First-principles data

Formula, Space group, Case, Functional, Remark, Result
Si, -, "B–Au defect pair (B_Si–Au_Si), S = 1/2 center, net charge +1, symmetry ~C3v", HSE06 hybrid DFT, sensitive to the k-mesh, spin population summed over all Au atoms 0.13 electrons; spin population summed over all B atoms 0.29 electrons; spin population summed over all Si atoms 0.57 electrons
beta-N4Si3, -, "Au replacing Si (Au_Si), spin-1/2 center with charge -2 and roughly C1 symmetry", DD-PBE0 on HSE06 geometries, -, spin population summed over all Au atoms 0.48 electrons; spin population summed over all N atoms 0.48 electrons; spin population summed over all Si atoms 0.04 electrons
m-HfO2, -, "Au replacing Hf (Au_Hf), spin-1/2 center with charge 0 and roughly C1 symmetry", DD-PBE0 on HSE06 geometries, this charge is never the stable one, spin population summed over all Au atoms 0.01 electrons; spin population summed over all Hf atoms -0.03 electrons; spin population summed over all O atoms 1.02 electrons
quartz (O2Si), No. 154, "Au replacing Si (Au_Si), Q = +1, S = 1, ~C1", DD-PBE0 on HSE06 geometries, -, spin population summed over all Au atoms 0.36 electrons; spin population summed over all O atoms 1.66 electrons; spin population summed over all Si atoms -0.03 electrons